First-principles data

Task: estimate the r²SCAN + Boltzmann transport with a constant relaxation time result for padmaite (BiPdSe) (geometry optimized at the r²SCAN level) (remark: this method missed its lab check on Hall coefficients for a constant mean free path; the mean Hall coefficient's sign depends on the scattering that is assumed).
Answer: initial slope dρ_H/dB of the ordinary Hall resistivity at 295 K (negative if electron-like) -6.13 ×10⁻¹⁰ m³/C

Q: What does ωB97M-V//ωB97X-D3(BJ) give for the gas-phase ligand-exchange reaction WOF4 + Zn(C2H5)2 → WO(C2H5)F3 + Zn(C2H5)F (remark: not checked against measurements)?
A: The enthalpy of reaction at 298 K is 8.6 kJ/mol, the reaction free energy ΔG at 100 °C and 1 bar is 7.0 kJ/mol, the reaction free energy ΔG at 200 °C and 1 bar is 6.3 kJ/mol, the reaction free energy ΔG at 300 °C and 1 bar is 5.6 kJ/mol and the reaction free energy ΔG at 400 °C and 1 bar is 4.8 kJ/mol.

Q: What does ωB97M(2) with measured sublimation enthalpies and rev-vdW-DF2's formation energy of the solid give for the reaction Ni(PF3)4(g) + 2 SiH2Cl2(g) → NiSi2(s) + 4 PF3(g) + 4 HCl(g), per Ni(PF3)4 consumed (remark: the same calculation in ωB97M-V missed its lab check)?
A: The ΔHr at 298 K is 5.45 eV.

Q: What does LAK on r²SCAN geometries give for an O atom (bonded to 3 Ga; 3.68 Å from the defect) at interstitial H (charge -1; as a hydroxyl; nearest metals Ga at 2.4 Å, Ga at 2.6 Å, Ga at 2.6 Å, Ga at 2.8 Å and Zn at 2.8 Å) in amorphous gallium zinc oxide with an atomic Ga:Zn ratio of 5:1 (remark: such values missed their lab check; a learned potential made the glass; it may ionize in a larger cell; metals trap two of the electrons, and in HSE06 such forms are almost never as stable as charge +1; includes a lasting rearrangement of the glass)?
A: The ¹⁷O C_Q is 5.60 MHz.